| compound | space group | system | method | remark | net magnetization [μB per atom] |
|---|---|---|---|---|---|
| Nb1 Ni1 | P4/mmm, no. 123 | cell parameters taken from NbPd | LDA | - | 0.00 |
| C₁₂H₂₀CoN₂O₁₂ | C2/m, no. 12 | - | vdW-DF-C09 | - | 0.06 |
| Ag4 Mn1 Pd3 | Immm, no. 71 | AFM stacking of FM (001) layers | GGA-PBEsol | - | 0.00 |
| Co4 Ta1 W4 | I4/mmm, no. 139 | cell parameters taken from TaW₄Mo₄ | r²SCAN | - | 0.90 |
| Ba2 O3 V1 | C2/m, no. 12 | - | LDA | - | 0.00 |
| Co7Pd | P-6m2 | +1% biaxial strain in the (10-10) plane | LDA | - | 1.44 |
| O7 Si2 V1 Zr1 | C2, no. 5 | AFM stacking of FM (110) layers | GGA-PBEsol | - | 0.00 |
| plutonium disilicide | Cmmm, no. 65 | - | MS1 | - | 0.00 |
| Ni6 Pd3 Pt1 | Pm, no. 6 | Pm configuration, 54% heteroatomic pairs | HISS | - | 0.74 |
| Cr2 Se2 Te2 Ti1 | Cm, no. 8 | [100] axis strained by -1.5%, remaining dimensions unchanged | SOGGA11 | - | 0.89 |
| α-nickel molybdate | C2/m, no. 12 | ε_biax = +2.4% in the (100) plane, all other strains zero | GGA-PBEsol | - | 0.33 |
| In1 Pt2 U1 | Fm3̄m, no. 225 | - | MS0 | not the ground state | 0.42 |